Computed values

* ZrO2 in P42/nmc, Sr on Zr's site, with the pure elements as reservoirs: r2SCAN with HSE06 band edges (remark: not checked against measurements) formation energy with Fermi level in mid gap 4.11 eV, most stable charge with Fermi level in mid gap -2 e
* wurtzite aluminum nitride, arsenic dopant on a nitrogen site, with the pure elements as reservoirs: r2SCAN with HSE06 band edges (remark: not checked against measurements) formation energy with Fermi level in mid gap 5.70 eV, most stable charge with Fermi level in mid gap 0.00 e
* indium gallium zinc oxide in R3m, erbium dopant on a gallium site, with the pure elements as reservoirs: DFT-HSE06 (remark: the guest's 4f shell is frozen; not checked against measurements) formation energy with Fermi level in mid gap -3.02 eV, most stable charge with Fermi level in mid gap 0.00 e, formation energy with Fermi level at valence band top (charge 0) -3.02 eV
* rutile magnesium fluoride in P42/mnm, interstitial zinc, with the pure elements as reservoirs: DFT-HSE06 (remark: a lower state may be missing; the guest may have taken a host atom's site; not checked against measurements) formation energy with Fermi level in mid gap 2.17 eV, most stable charge with Fermi level in mid gap 2 e, formation energy with Fermi level at valence band top (charge +2) -7.30 eV
* zinc-blende indium(III) phosphide in F-43m, palladium dopant on an indium site, with the pure elements as reservoirs: r2SCAN+rVV10 with HSE06 band edges (remark: not checked against measurements) formation energy with Fermi level in mid gap 2.16 eV, most stable charge with Fermi level in mid gap 0.00 e
* 3C-SiC in F-43m, Pb on Si's site, with the pure elements as reservoirs: rev-vdW-DF2 with HSE06 band edges (remark: not converged with the cell's size; not checked against measurements) formation energy with Fermi level in mid gap 5.02 eV, most stable charge with Fermi level in mid gap 0.00 e
* ScAl7N8 in Cm, cobalt dopant on a scandium site, an ordered alloy, with the pure elements as reservoirs: r2SCAN with HSE06 band edges (remark: not checked against measurements) formation energy with Fermi level in mid gap 4.40 eV, most stable charge with Fermi level in mid gap 0.00 e
* tetragonal PTO in P4mm, indium dopant on a lead site, with the pure elements as reservoirs: DFT-HSE06 (remark: not checked against measurements) formation energy with Fermi level in mid gap 0.35 eV, most stable charge with Fermi level in mid gap 1 e, formation energy with Fermi level at valence band top (charge +1) -1.23 eV, formation energy with Fermi level at valence band top (charge -1) 2.87 eV
* 2H-WS2 in P63/mmc, interstitial Pd, with the pure elements as reservoirs: DFT-HSE06 (remark: a lower state may be missing; a hybrid suits this metal reservoir poorly; not checked against measurements) formation energy with Fermi level in mid gap 1.26 eV, most stable charge with Fermi level in mid gap 0.00 e, formation energy with Fermi level at valence band top (charge 0) 1.26 eV
* B4 zinc(II) oxide, manganese dopant on a zinc site, with the pure elements as reservoirs: rev-vdW-DF2 with HSE06 band edges (remark: not checked against measurements) formation energy with Fermi level in mid gap -0.30 eV, most stable charge with Fermi level in mid gap 1 e
* In3AlAs4 in P-43m, yttrium dopant on an aluminum site, an ordered alloy, with the pure elements as reservoirs: DFT-HSE06 (remark: a hybrid suits this metal reservoir poorly; not checked against measurements) formation energy with Fermi level in mid gap -0.69 eV, most stable charge with Fermi level in mid gap 0.00 e, formation energy with Fermi level at valence band top (charge 0) -0.69 eV
* normal spinel magnesium aluminum oxide, interstitial fluorine, with the pure elements as reservoirs: r2SCAN with HSE06 band edges (remark: a lower state may be missing; not checked against measurements) formation energy with Fermi level in mid gap 0.27 eV, most stable charge with Fermi level in mid gap -1 e